First-principles data

| Crystal | Case | Functional | Remark | Result |
|---|---|---|---|---|
| AlN(10-10) slab with a single H adsorbed on every top-layer N and a single NH2 on every top-layer Al | band of the twist of CH2 bonded to C and N (3 modes per cell) at the reacting site after the step N-H* + Hf(NEtMe)4 → N-Hf(NEtMe)3* + HNEtMe, 0.9 nm² surface cell | PBEsol | not checked against measurements; the product may have lower forms; rough, from few k-points | IIR per cell (in-plane, x + y) 43 km/mol |
| α-cristobalite SiO2(101) slab bearing 4.9 single silanols (≡Si-OH) per square nanometer of surface | band of the Si-O stretch of OH bonded to Hf and Si (mixed with the motion of the slab's own bonds; one mode per cell) at the reacting site after the step O-H* + HfCl4 → O-HfCl3* + HCl, 1.6 nm² surface cell | PBEsol | not checked against measurements; the product may have lower forms; less sure, as it couples to atoms that were held; rough, from few k-points | IIR per cell (in-plane, x + y) 450 km/mol |
| hydroxylated alpha-Al2O3 (0001) carrying 15.3 × 10¹⁴ bridging OH/cm² | band of the Al-O stretch of OH bonded to two Al (mixed with the bend of OH bonded to two Al; 2 modes per cell) at the reacting site after the step O-H* + O-MoF5* → (O)2MoF4* + HF (earlier: MoF6 binds at O-H and loses F as HF), 1.4 nm² surface cell | rev-vdW-DF2 | not checked against measurements; the product may have lower forms; less sure, as it couples to atoms that were held | infrared band strength per cell for out-of-plane polarisation 13 km/mol |
| β-Si3N4(0001) surface terminated with 6.0 NH2 and 6.0 NH per nm² | band of the symmetric C-H stretch of CH3 bonded to Si (2 modes per cell) at the reacting site after the step N-H* + SiMe3Cl → N-SiMe2Cl* + CH4, 1.5 nm² surface cell | HSE06-D3(BJ) | not checked against measurements; the product may have lower forms | infrared band strength per cell for out-of-plane polarisation 2.9 km/mol |
| OH/H-terminated Ge(100)-(2×1) (one of each per dimer, all OH on the same side of the dimer row) | band of the Hf-N stretch of N bonded to two C and Hf (mixed with the skeletal bend at CH2 bonded to C and N; the 3rd highest in wavenumber of 3 such; one mode per cell) at the reacting site after the step O-H* + Hf(NEtMe)4 → O-Hf(NEtMe)3* + HNEtMe, 1.3 nm² surface cell | PBEsol | not checked against measurements; the product may have lower forms | infrared band strength per cell for out-of-plane polarisation 0.1 km/mol |
| hydroxylated monoclinic HfO2(-111) with terminal and bridging OH densities of 2.3 and 2.3 nm⁻² respectively | band of the bend of OH bonded to two Hf (the highest in wavenumber of 3 such; one mode per cell) at the reacting site after the step O-H* + MoO2Cl2 → O-MoO2Cl* + HCl, 1.3 nm² surface cell | r2SCAN+rVV10 | not checked against measurements; the product may have lower forms | infrared band strength per cell for out-of-plane polarisation 1.2 km/mol |
| H-passivated Si(100)-2×1 surface made up of H–Si–Si–H dimers | band of the C-C stretch of CH bonded to two C and Ru (the higher in wavenumber of 2 such; 2 modes per cell) at the reacting site after the step Si-H* + RuCp2 → Si-Ru(C5H5)* + CpH, 1.2 nm² surface cell | r2SCAN+rVV10 | not checked against measurements; this method's intensities are noisy on Si and Ge, and weak ones by twofold or more; the product may have lower forms | infrared band strength per cell for out-of-plane polarisation 1.5 km/mol |
| one-third dissociated H2S monolayer on zinc-blende ZnS(110) (one molecule per surface Zn, fragments SH and H) | band of the S-H stretch of SH2 bonded to Zn (the 6th highest in wavenumber of 6 such; one mode per cell), 1.2 nm² surface cell | r2SCAN+rVV10 | not checked against measurements | infrared band strength per cell for out-of-plane polarisation 0.1 km/mol |
| Ru(0001) (clean) | band of the bend of CH bonded to two C and Ru (mixed with the C-C stretch of CH bonded to two C and Ru; the 2nd highest in wavenumber of 7 such; one mode per cell) at the reacting site after the step aniline → NHPh* + H* (aniline dissociates at a bond to H), 1.0 nm² surface cell | PBEsol | not checked against measurements; the product may have lower forms | infrared band strength per cell for out-of-plane polarisation 0.1 km/mol |
| clean Si0.5Ge0.5(001)-2×1 | band of the symmetric Si-Cl stretch of Cl bonded to Si (mixed with the Si-Si stretch of SiH bonded to two Cl and Si; one mode per cell) at the reacting site after the step SiH2Cl2(g) → SiHCl2* + H* (at the two atoms of one dimer (bare Si and bare Si)), 2.5 nm² surface cell | PBEsol | not checked against measurements; the product may have lower forms | infrared band strength per cell for out-of-plane polarisation 22 km/mol |
| fluorinated wurtzite ZnO(10-10), with 11.9 F per nm² | band of the antisymmetric Zn-O stretch of O bonded to four Zn (mixed with the skeletal bend at Zn bonded to two F and two O; skeletal bend at Zn bonded to F and three O; 8 modes per cell), 1.3 nm² surface cell | PBEsol | not checked against measurements | infrared band strength per cell for out-of-plane polarisation 70 km/mol |
| clean Si0.25Ge0.75(001)-2×1 | band of the Si-Si stretch of SiH bonded to two Cl and Si (mixed with the motion of the slab's own bonds; symmetric Si-Cl stretch of Cl bonded to Si; one mode per cell) at the reacting site after the step SiH2Cl2(g) → SiHCl2* + H* (at the two atoms of one dimer (bare Si and bare Si)), 2.5 nm² surface cell | rev-vdW-DF2 | not checked against measurements; the product may have lower forms | infrared band strength per cell for out-of-plane polarisation 6.5 km/mol |
| GaN(0001) covered by 3/4 ML OH + 1/4 ML H2O at Ga atop sites | band of the bend of OH bonded to Ga (mixed with the wag of OH2 bonded to Ga; the higher in wavenumber of 2 such; 7 modes per cell), 1.0 nm² surface cell | rev-vdW-DF2 | not checked against measurements; the slab has an unscreened polarization field | infrared band strength per cell for out-of-plane polarisation 68 km/mol |
| hydroxylated bixbyite-type In2O3(111) (3.4 bridging OH nm⁻²) | band of the antisymmetric deformation of CH3 bonded to Si (6 modes per cell) at the reacting site after the step O-H* + SiMe3(NMe2) → O-SiMe3* + HNMe2, 1.8 nm² surface cell | rev-vdW-DF2 | not checked against measurements; the product may have lower forms | infrared band strength per cell for out-of-plane polarisation 6.8 km/mol |
| bare Mo(110) | band of the up-and-down vibration of H bonded to three Mo (mixed with the in-plane vibration of H bonded to three Mo; 2 modes per cell) at the reacting site after the step H2 → H* + H* (H2 dissociates at a bond to H), 1.1 nm² cell | rev-vdW-DF2 | not checked against measurements; the product may have lower forms | infrared band strength per cell for out-of-plane polarisation 0.6 km/mol |